[r2SCAN meta-GGA] (02-21) twin boundary in corundum Al2O3 (remark: not checked against measurements): work of separation to the crystal's plain, relaxed faces = 2.89 J/m², work of cleaving the perfect crystal on the boundary's planes = 4.65 J/m²